DFT results

DFT-LDA gives antipolar orthorhombic (Pbca) HfO2 with Er on 6.25% of the cation sites and compensating vacancies on 1.56% of the O sites (clamped to the polar phase's (111) plane at 0% biaxial strain, in its own lowest orientation, one quasi-random Hf30Er2O63 cell) (remark: not checked against measurements; 4f levels left out) a calculated band gap E_g (counting any defect levels) of 3.85 eV.

DD-r2SCAN predicts that Be incorporated on the Zr sublattice (Be(Zr)) in baddeleyite (zirconium dioxide) (μ_tot(q = -1) = 1 μB, μ_tot(q = -2) = 0 μB) (remark: it has rearranged away from the named sites; one charge is never the lowest (negative U); such barriers missed their lab check, and real ones can be far lower) has a classical electron-capture energy barrier from the crossing of the configuration-coordinate curves, initial charge -1 of 1.51 eV.

HSE06 hybrid DFT predicts that interstitial Au in zinc-blende GaAs [F-43m] (charge +1) (remark: rough, as an atom is too loosely held to be harmonic) has an Au–As stretching force constant for the 3 nearest As neighbors of 5.4 eV/Å² and an Au–Ga stretching force constant for the 3 nearest Ga neighbors of 4.5 eV/Å².

HSE06 hybrid DFT predicts that the N2 interstitial in amorphous In-Zn oxide with a cation ratio of In:Zn = 1:5 (E_F at the CBM, relative to N2 gas) (remark: a learned potential made the glass; not checked against measurements; without dispersion) has a std. dev. of E_form over sites bordering voids at charge 0 of 0.49 eV.

r2SCAN meta-GGA predicts that an O atom (bonded to 3 Ga; 3.02 Å from the defect) at an O vacancy (charge +2; the missing O was bonded to 1 In, 1 Ga and 2 Zn; nearest metals Ga at 1.9 Å, Zn at 2.3 Å, Zn at 2.3 Å, In at 2.8 Å and Zn at 3.4 Å) in amorphous In-Ga-Zn oxide (In:Ga:Zn = 1:3:2) (remark: such values missed their lab check; a learned potential made the glass) has a ¹⁷O quadrupolar coupling constant C_Q of 6.20 MHz and an EFG asymmetry parameter η of 0.34.

ωB97M-V//ωB97X-D3(BJ) gives the reaction TeCl(NiPr2)(g) + e⁻ → TeCl⁻(g) + NiPr2(g) (remark: not checked against measurements) a thermochemical threshold at 0 K of -0.35 eV.

DD-r2SCAN + one-dimensional multiphonon theory with HSE06 coupling gives C incorporated on the O sublattice (C(O)) in A-type lanthana (total magnetic moment 1 μB for q = +3 and 2 μB for q = +2, metastable configuration at q = +2) (remark: one charge is never the lowest (negative U); from an extrapolated curve; near or past the s-wave limit, so it only shows fast capture; such values missed their lab check badly, and real capture can be far faster) a σ_n(T = 300 K) for direct multiphonon capture of an electron at a defect of charge +3 of 9.1e-14 cm².

HSE06 ΔSCF on r2SCAN+rVV10 geometries gives a C atom (in C5H2F6O2; bonded to 2 C and O) of reacted hexafluoroacetylacetone (enol) (inserted into a surface Si-Si bond) on NH2- and H-passivated Si(100)-2×1 (one of each per dimer, NH2 lining one side of the row and H the other) (θ = 0.85 nm⁻²) (remark: its lab check passed, but had no case like this; other products may be lower; less sure, as electrons probably drifted into a level that the hole pulls down) a BE(C 1s) relative to E_vac of the surface prior to adsorption (single-line experimental calibration) of 291.23 eV.

r2SCAN+rVV10 gives a surface Co atom (bonded to 9 Co, and to C and O of the adsorbate; 0.1 Å above the adsorbate-free surface's top heavy atom) beside intact adsorbed butanal on pristine cobalt (0001) substrate (θ = 1.19 nm⁻²) a lower end of the Co–Co bond-length range of 2.41 angstrom, a longest Co-Co bond distance of 2.57 angstrom, a distance from surface Co to the bonded C atom of the adsorbate of 1.99 angstrom and a distance from surface Co to the bonded O atom of the adsorbate of 2.07 angstrom.

RPBE//rev-vdW-DF2 predicts that the reaction NH* → H* + N* on Al/Ni-terminated NiAl(110) precovered with 7.5 Al(CH3) per nm² (simulation cell of 0.94 nm² in the surface plane) (remark: the barrier may be too high, as the path starts above the reactants' lowest state; the surface itself rearranges; the layer rearranges into a higher form than its reference, and a lower one may exist) has a reverse reaction barrier with respect to separately adsorbed products of 1.94 eV and a change in transition-state energy from the clean surface, with both energies relative to the gas of 1.65 eV.

r2SCAN+rVV10 predicts that anatase TiO2 with 2 Sc for Ti and 1 O vacancy in 24 formula units (lowest arrangement found, stress-free, space group Pmm2) (remark: not checked against measurements) has a min. lattice const. of 3.782 angstrom, an intermediate lattice parameter of 3.786 angstrom, a max(a, b, c) of 9.659 angstrom, a volume per formula unit of 34.57 Å^3 and a largest atomic shift from an ideal position of 0.44 angstrom.

HSE06 hybrid DFT predicts that a defect pair of Be incorporated on the Si sublattice and Al incorporated on the Si sublattice (Be(Si)–Al(Si)) in 4H-silicon carbide (4H polytype, charge 0, spin 1/2, on the hexagonal site of Si and the quasi-cubic site of Si, about Cs symmetry, nucleus: C with 1 Be at 1.80 Å and 3 Si at 1.87 to 1.89 Å, 3.16 Å from the atom with the most spin) (remark: the ground state is unsure; may be spin-contaminated; rough, as it's sensitive to the k-mesh) has a smallest-magnitude principal value of the ¹³C hyperfine tensor of 6.28 MHz, an intermediate-magnitude principal value of the ¹³C hyperfine tensor of 16.1 MHz, a ¹³C hyperfine principal value A_zz (largest in magnitude) of 32.5 MHz and a core-polarization contribution to the ¹³C isotropic hyperfine coupling constant of -12.9 MHz.

HSE06 hybrid DFT predicts that a defect pair of a N vacancy defect and Ga incorporated on the Al sublattice (Vac(N)–Ga(Al)) in wurtzite aluminum nitride (charge +2, spin 1/2, about Cs symmetry, nucleus: Al with 3 N at 1.83 to 1.84 Å, 3.39 Å from the atom with the most spin, mean of 2 alike) (remark: the isotropic part lacks core polarization) has an aluminum-27 A-tensor principal value closest to zero of 29.2 MHz, an intermediate-magnitude principal value of the ²⁷Al hyperfine tensor of 29.5 MHz and a largest-magnitude principal value of the ²⁷Al hyperfine tensor of 61.8 MHz.

r2SCAN on HSE06 geometries predicts that a defect pair of a H interstitial and La incorporated on the Hf sublattice (H(i)–La(Hf)) in zircon-type hafnium silicate (charge +1, spin 1/2, about C1 symmetry, nucleus: O with 1 Si at 1.66 Å and 2 Hf at 2.19 to 2.30 Å, 2.24 Å from the atom with the most spin) (remark: the defect's images may have set the spin's place; the sign means little, as η is near 1) has a ¹⁷O quadrupole coupling constant of 3.98 MHz.

r2SCAN meta-GGA predicts that ZnSe (F-43m) with Li on 6.25% of the Zn sites (1.4×10²¹ cm⁻³) (periodic array of neutral dopants, at the undoped r2SCAN lattice, no spin-orbit coupling) (remark: not checked against measurements) has a p/N_A of 1.

RPBE on r2SCAN geometries predicts that Sn diffusing by the vacancy mechanism in palladium silicide [P-62m] (on the Pd sublattice, in a pair with one Pd vacancy) (remark: the same calculation in r2SCAN missed its lab check; an upper bound) has a diffusion activation energy at constant vacancy concentration of 0.89 eV.

rev-vdW-DF2 gives the band of the Si-N stretch of NH2 bonded to Hf and Si (2 modes per cell) at the reacting site after the step N-HfCl(NH2)2* + NH3 → N-Hf(NH2)3* + HCl (earlier: HfCl4 binds at N-H and loses Cl as HCl, then NH3 replaces the grafted group's Cl with NH2, releasing HCl (twice)) on (0001) surface of β-Si3N4 bearing 6.0 NH2 and 6.0 NH per square nanometer (lateral cell size 1.5 nm²) (remark: not checked against measurements; the product may have lower forms; less sure, as it couples to atoms that were held) an IR intensity per cell with the field normal to the surface of 4.4 km/mol.

DD-RSH-CAM predicts that Re on In's site in In3AlAs4 [P-43m] (an ordered alloy) (remark: a charge may not be stable) has a q_max (stable charge states) of 2 e.

r2SCAN+rVV10 predicts that polar orthorhombic (Pca21) ZrO2 with Y on 6.25% of the cation sites and W on 3.12% of the cation sites (stress-free, one quasi-random Zr29Y2WO64 cell) (remark: not checked against measurements) has a K_VRH of 201 GPa and a Hill-averaged shear modulus of 105 GPa.

rev-vdW-DF2 gives the surface reaction CH3CH(CH3)OH_ads → CH3CH(CH3)O_ads + H_ads on Mo(110) with 10.7 × 10¹⁴ cm⁻² of preadsorbed O (simulation cell of 1.12 nm² in the surface plane) (remark: this method missed its lab check on clean surfaces' barriers; the layer has a lower arrangement that the search missed; any barrier to entering the layer is left out) an E_TS − E(gas-phase reactant) of -0.63 eV.

r2SCAN-D4/SMD//B3LYP-D4 gives the reaction of H3PO4 with SiF3–OSiH3 (model compound for SiO2) that cleaves the Si–O linkage in aqueous solution (1 additional explicit water molecule(s), etchant 1 mol/L, associative pathway) (remark: this method missed its lab check) a relative Gibbs energy of the pre-reactive complex (25 °C, separated reactants as zero) of 22.3 kJ/mol, a Gibbs free energy of the first intermediate (adduct) relative to the separated reactants at 25 °C of 12.7 kJ/mol, a Gibbs energy of the Si–O bond-forming transition state (TS2) at 25 °C measured from the reactants at infinite separation of 40.7 kJ/mol, a ΔG of the second intermediate vs. separated reactants (adduct, 25 °C) of 32.0 kJ/mol, a relative Gibbs energy of intermediate 3 (adduct, 25 °C, separated reactants = 0) of 35.7 kJ/mol and a G_rel of the 4th TS (H transfer, 25 °C, zero at separated reactants) of 42.2 kJ/mol.

GGA-PBEsol predicts that Zn migration by the interstitial mechanism in anatase TiO2 [I41/amd] (path: the lowest for long-range travel, charge +2) (remark: not checked against measurements) has a diffusion energy barrier of 0.59 eV, a pressure derivative of the migration barrier, dE_m/dP of 2.4 Å^3, a rate of change of the diffusion barrier with equibiaxial tensile strain in the (001) plane of 59 meV/%, a min. dE_m/dε over orientations (uniaxial stress ∥ [100], tensile ε > 0) of -49 meV/% and a highest change in migration barrier per unit tensile strain over all orientations, uniaxial stress along [100] of 98 meV/%.

HSE06-D3(BJ) on r2SCAN+rVV10 geometries predicts that an antiparallel bilayer of H-WTe2 on GaS midway between AbbA BaB and AbbA CbC stacking (site order bottom to top, uppercase = anion, coherently strained layers) (remark: not checked against measurements) has an electrostatic potential step Δφ across the slab (vacuum above minus below) of -23.2 mV.

r2SCAN + T-matrix gives V_Al in aluminum antimonide [F-43m] (net charge -3 e) (remark: not checked against measurements; the defect's scattering is probably a little low; a charged defect's resonance can depend on the cell's size; the change in the bonds probably reaches beyond the atoms calculated; a lower structure may have been missed; this charge state may not be the stable one) a lowest phonon scattering resonance frequency (sharp or broad) from phase-shift analysis of 2.6 THz.